First-principles data

| compound | space group | case | method | remark | result | measured |
|---|---|---|---|---|---|---|
| Ca2FeCo3Si2P2 | C2 | - | DFT-HSE06 | - | DOS within ~0.2 eV of EF 0.227 states/eV per atom | - |
| Mn3FeNi2 | P4/mmm | -3% biaxial strain parallel to (110) | BLYP | doubtful: the cells may be in different spin or electronic states, so their differences needn't come from the stated change | DOS within ~0.2 eV of EF 0.898 states/eV per atom; spin polarisation near the Fermi level 11.82 %; largest single-site spin moment (m_max) 3.351 Bohr magnetons | - |
| ZnGa2STe2Se | P1 | - | DFT-PBEsol | - | cell volume per atom 25.9 A^3/atom | - |
| Cd2ZrO4 | Imma | - | SevenNet-0 (machine-learned potential) | - | cell volume per atom 14.8 A^3/atom | - |
| AuSn | P6/mmm | lattice fixed to that of CuSn | DFT-r2SCAN | - | calculated E_gap 0.00 eV | unstrained AuSn (B8_1, P63/mmc): band gap = 0 eV (a metal, no gap) |
| VWCN | P3m1 | -0.8% strain applied along the [11-20] axis | r²SCAN+SOC | - | cell volume per atom 9.5 A^3/atom | - |
| Cs2PbSeSO8 | R3m | - | TM | - | directionally averaged hole effective mass (harmonic mean) 3.213 m_e | - |
| PdNiSi2 | Pmm2 | - | PET-OMat-S (machine-learned potential) | - | bulk modulus B0 160 GPa | - |
| HfZr2MoN4 | Pmmm | - | DFT-PBEsol | - | cell volume per atom 11.2 A^3/atom | - |
| NiPdAgIn | Pmmm | - | optB88-vdW | - | cell volume per atom 16.0 A^3/atom | - |
| Cd3MgS3Se | P3m1 | - | DFT-PBEsol | - | lowest Γ-point phonon frequency excluding acoustic modes (imaginary reported as negative) 29.71 1/cm; κL (⊥ c, 300 K) 7.973 W/mK | - |
| cubic perovskite CsYbCl3 | Pm-3m | - | SevenNet-0 (machine-learned potential) | without LO-TO splitting | maximum zone-center phonon frequency (no LO-TO splitting) 216 1/cm | - |